DFT results

Q: What does DFT (r2SCAN) give for the Si-doped Σ13 (431)[-111] symmetric tilt grain boundary of bcc Mo (substituting for Mo, 0.99 solute atoms per nm²)?
A: The shortest Si-Mo contact is 2.47 Å, the Bader charge qB of the Si impurity is -0.65 e and the dilation normal to the GB plane relative to the clean GB is -0.05 Å.